At the rev-vdW-DF2//r2SCAN+rVV10 level, the reaction HF(g) → HF(surface, split or whole) on hydroxylated wurtzite ZnO(0001) with 5.6 bridging OH per nm², after adsorbing 0.9 HF per nm² (A = 1.08 nm² per surface cell) (remark: not checked against measurements; a rebuilt layer, which a real surface needn't reach; the polar slab has an unscreened field) shows a mean reaction energy (from zero up to this coverage) of -1.63 eV.
At the ωB97M-V//ωB97X-D3(BJ) level, gaseous AlH2(hmds) (name: (bis(trimethylsilyl)amido)dihydridoaluminium) shows a change in the cation's energy on relaxing from the neutral's geometry of -0.68 eV.
At the rev-vdW-DF2//r2SCAN+rVV10 level, the reaction [C2H5S]* + HfCp(NMe2)3 → NMe2* + [C2H5S]Hf(C5H5)(NMe2)2 (HfCp(NMe2)3 = (cyclopentadienyl)tris(dimethylamido)hafnium) at a full inhibitor layer of ethanethiol (bound by EtSH → C2H5S* + ½ H2; 6.1 per nm²), less one molecule per cell, on bare Cu(111) surface (slab cell with a surface area of 1.48 nm²) (remark: not checked against measurements; the separated products may be too high) shows a reaction energy (from the separated reactants to the separated products) of 1.22 eV.
At the LC-ωPBE-D3(BJ)/SMD//B3LYP-D4 level, the aqueous cleavage of the Ge-N bond of Ge(OH)3-NH2 (a cluster model of the oxidised surface of a nitride of Ge) by HF with H3O⁺ (3 further explicit waters, etchant at 1 mol/L, its parts already together, associative path) (remark: this method missed its lab check; the change with temperature is unreliable) shows a log10 of the Eyring rate per bond in s⁻¹ (80 °C, 1 mol/L of preassociated etchant) of 4.3.